Q: What does r²SCAN+SOC give for the point defect Si(V) in A15 PdV₃ (space group Pm3̄n, #223) (1/24 substitution) (remark: doubtful: it includes the strain energy of another functional's geometry)?
A: The ΔE_sub is -0.88 eV.

Q: What does r2SCAN meta-GGA give for Si substituting for P (4-fold site) in Sr3Ag2Zn2P4 (space group P-3m1) (1 in 16)?
A: The ΔE_sub is 1.59 eV.

Q: What does MACE-MPA-0 (machine-learned potential) give for the point defect Au(Cd) (site 4 of 7) in Cd₇Se₂Te₅ (space group R3m, #160) (1/21 substitution)?
A: The ΔE_sub is 1.29 eV.

Q: What does r²SCAN+rVV10+SOC give for P substituting for Te (next to 6 Te) in PbTe3 (space group P4/nmm) (1 in 24) (remark: doubtful: it includes the strain energy of another functional's geometry)?
A: The ΔE_sub is 0.87 eV.

Task: estimate the DFT-LDA result for the point defect Cu(Hg) (next to 1 Cl and 1 P) in Hg₂PCl₂ (space group C2/m, #12) (1/12 substitution) (remark: doubtful: it includes the strain energy of another functional's geometry).
Answer: ΔE_sub 0.76 eV

Task: estimate the r²SCAN+SOC result for the point defect Cd(Ga) in La-Ag-Ga-Al compound La₂Ag₃GaAl₄ (space group P4̄m2, #115) (1/4 substitution) (remark: doubtful: it includes the strain energy of another functional's geometry).
Answer: ΔE_sub 0.55 eV

Task: estimate the GGA-PBEsol result for the point defect B(Ga) (site 2 of 3) in indium gallium antimonide In₂Ga₅Sb₇ (space group I4̄m2, #119) (1/10 substitution).
Answer: ΔE_sub 1.80 eV

Task: estimate the r²SCAN+D3(BJ) result for the point defect Ra(K) in dipotassium tritelluride (space group Pnma, #62) (1/16 substitution).
Answer: ΔE_sub -1.22 eV

Task: estimate the PET-OMat-S (machine-learned potential) result for the point defect Ni(Al) in silver zinc aluminum selenide AgZn₂AlSe₄ (space group I4̄2m, #121) (1/5 substitution).
Answer: ΔE_sub 2.60 eV

Q: What does r²SCAN+SOC give for the point defect Nb(Mo) (site 2 of 4) in Ta-Mo compound TaMo₁₅ (space group Pm3̄m, #221) (1/30 substitution) (remark: doubtful: it includes the strain energy of another functional's geometry)?
A: The ΔE_sub is -0.41 eV.

Q: What does HSE06 hybrid DFT give for Nb substituting for V in Sc2VRh5B2 (space group P4/mbm) (1 in 4)?
A: The ΔE_sub is 0.16 eV.

Task: estimate the HSE06 hybrid DFT result for the point defect P(N) in cesium bismuth nitride CsBiN (space group C2/m, #12) (1/8 substitution) (remark: doubtful: it includes the strain energy of another functional's geometry).
Answer: ΔE_sub 0.45 eV

Task: estimate the HSE06 hybrid DFT result for Ba substituting for Sr in SrCaAu2Sn2 (space group P-3m1) (1 in 6).
Answer: ΔE_sub -0.09 eV

Task: estimate the PET-OMat-S (machine-learned potential) result for the point defect La(Sr) in Sr-Ca-Cu compound SrCa₂Cu₂ (space group P4/mbm, #127) (1/6 substitution).
Answer: ΔE_sub -0.02 eV

Q: What does DFT-LDA give for the point defect In(Hg) in cuprous mercuric iodide (space group P4̄2m, #111) (1/4 substitution) (remark: doubtful: it includes the strain energy of another functional's geometry)?
A: The ΔE_sub is 0.16 eV.

Task: estimate the r2SCAN meta-GGA result for the point defect S(P) in cerium ruthenium phosphide CeRu₂P₂ (space group I4/mmm, #139) (1/10 substitution).
Answer: ΔE_sub 0.84 eV